monoclinic ZnSbI in #15, point defect In_Zn, 1 in 10 / r2SCAN+D3(BJ) / calculated E_LUMO − E_HOMO 0.000 eV
monoclinic CdHgSSe in #8, point defect As_S (site 1 of 4), 1 in 8 / r2SCAN+D3(BJ)-ATM / calculated E_LUMO − E_HOMO 0.000 eV
Cd2Sn2PSb3 in C2 / r2SCAN+rVV10 / calculated E_LUMO − E_HOMO 0.078 eV
tetragonal CsAgO in #139, point defect O_i⁰, 36-atom cell / HSE / calculated E_LUMO − E_HOMO 1.495 eV
monoclinic CsGaSe2 in #5, point defect P_Se (6-fold site), 1 in 16 / DD-r2SCANH / calculated E_LUMO − E_HOMO 2.757 eV / net spin magnetic moment per cell 1 μ_B / largest atomic spin magnetic moment 0.358 μ_B
tetragonal CaPdBN in #129, point defect O_N, 1 in 8 / r²SCAN / calculated E_LUMO − E_HOMO 0.000 eV
RbNaMg2Bi2 in P4mm, neutral Na vacancy, 24-atom cell / DD-r2SCANH / calculated E_LUMO − E_HOMO 0.000 eV / largest atomic spin magnetic moment 0.119 μ_B
Ba2In2O5 in P4/mmm, Hg substituting for In, 1 in 8 / mBJ / calculated E_LUMO − E_HOMO 0.554 eV